LaInTeO$_{6}$ (space group P-31c, No. 163) / r2SCAN / bulk over shear modulus: 2.49 / longitudinal sound speed: 5.79 km/s / transverse sound speed: 2.96 km/s / mean sound speed: 3.32 km/s / Debye temperature: 406 K / minimum lattice thermal conductivity: 1.1 W/(m K)
C16H12ClN3S (space group P-1) / HSE06 / calculated least direct gap: 2.88 eV / calculated band gap with spin-orbit coupling: 2.88 eV
ScMgZr (space group P4/nmm, No. 129) / r2SCAN / interband ε2 (3 eV): 15 / interband ε2 (5 eV): 3.6
AgMnV$_{2}$O$_{7}$ (space group C2, No. 5) / r2SCAN+U / log moment slope with log volume: 0.22 / hydrostatic bulk modulus: 76.0 GPa
Y5ZrP6 (space group C2/m) / r2SCAN / reflectance (450 nm): 37 % / reflectance (550 nm): 38 % / reflectance (633 nm): 38 % / reflectance (650 nm): 37 %
RbAu(SO$_{4}$)$_{2}$ (space group C2/m, No. 12) / r2SCAN shifted to the HSE06 gap / refractive index at long wavelengths: 1.82 / electronic permittivity: 3.32 / refractive index at 589 nm: 1.90 / birefringence at long wavelengths: 0.309 / birefringence at 589 nm: 0.395 / Abbe number: 12
C$_{13}$H$_{13}$OP (space group Pc, No. 7) / r2SCAN+rVV10 / electrons per atom (filled shells, O 2p): 5.0 / band centre from the valence band top (filled shells, O 2p): -2.14 eV
V$_{5}$Cr$_{4}$Ni (space group P4/mmm, No. 123) / r2SCAN / absorption of a small sphere in water (400 to 700 nm): 7.4 μm²/μm³ / absorption of a small sphere in water (700 to 1350 nm): 5.3 μm²/μm³
LaMgRhSn$_{2}$ (space group P4/nmm, No. 129), Sn-119 Mossbauer data / r2SCAN / mean isomer shift against CaSnO3 or SnO2: 1.73 mm/s
NaLiHfCl$_{6}$ (space group P-31c, No. 163) / HSE06 / calculated band gap: 5.53 eV
Na$_{2}$Cr$_{2}$VTe$_{6}$ (space group C2/m, No. 12) / r2SCAN+rVV10 / formation energy: -0.64 eV per atom
C$_{19}$H$_{12}$BrN (space group P-1, No. 2) / r2SCAN+rVV10 / mean electron effective mass: 4.80 electron masses